r2SCAN run on Hf4RuZn3 in P4/mmm, (110) face, thickness t = 4.6 Å finished: mean NN distance = 2.736 Å, vertical distance between the film's topmost and bottommost nuclei = 2.544 Å, min. internuclear distance = 2.612 Å
PBEsol run on Ir2CoZn, (110) surface slab, about 8 Å thick, with nickel in place of the outermost cobalt finished: mean NN distance = 2.489 Å, thickness d from the bottommost to the topmost atom = 6.011 Å, dNN between a substituted site and the rest of the film = 2.404 Å
HSE06 run on Ba2HgPSb in P21/m, (010) face, thickness t = 11.7 Å finished: mean NN distance = 2.753 Å, vertical distance between the film's topmost and bottommost nuclei = 9.650 Å, min. internuclear distance = 2.344 Å
r2SCAN run on Pd5Ni in P4/mmm, (101) face, thickness t = 10.6 Å finished: mean NN distance = 2.625 Å, vertical distance between the film's topmost and bottommost nuclei = 9.691 Å, min. internuclear distance = 2.521 Å
r2SCAN run on V6Ga2C in I4/mmm, (101) face, thickness t = 13.2 Å finished: mean NN distance = 2.146 Å, vertical distance between the film's topmost and bottommost nuclei = 11.92 Å, min. internuclear distance = 1.896 Å
r2SCAN run on YIr2GaSi in P4/nmm, (100) surface, 6.1 Å film finished: mean NN distance = 2.505 Å, vertical distance between the film's topmost and bottommost nuclei = 4.343 Å, min. internuclear distance = 2.333 Å
HSE06 run on ordered Mg0.5Hg0.5Te in Pmn21, (100) face, thickness t = 11.5 Å finished: mean NN distance = 2.769 Å, vertical distance between the film's topmost and bottommost nuclei = 9.712 Å, min. internuclear distance = 2.733 Å
PBEsol run on MnCo3 in I4/mmm, (100) face, thickness t = 8.6 Å (remark: doubtful) finished: mean NN distance = 2.402 Å, vertical distance between the film's topmost and bottommost nuclei = 7.205 Å, min. internuclear distance = 2.374 Å
rVV10 run on CdSn2S3 in Imm2, sheet, 2 layers finished: mean NN distance = 2.658 Å, thickness d from the bottommost to the topmost atom = 13.90 Å, mean interlayer spacing ⟨d⟩ = 8.435 Å
PBEsol run on VRh5, (010) film, about 11 Å thick, with Pd for the outermost Rh finished: mean NN distance = 2.591 Å, thickness d from the bottommost to the topmost atom = 9.312 Å, dNN between a substituted site and the rest of the film = 2.630 Å
r2SCAN run on CaCu2As2 in P4/nmm, (100) face, thickness t = 4.1 Å finished: mean NN distance = 2.497 Å, vertical distance between the film's topmost and bottommost nuclei = 2.830 Å, min. internuclear distance = 2.358 Å
PBEsol run on PuRu in Pm-3m, (110) face, thickness t = 11.7 Å (remark: doubtful) finished: mean NN distance = 2.772 Å, vertical distance between the film's topmost and bottommost nuclei = 9.629 Å, min. internuclear distance = 2.612 Å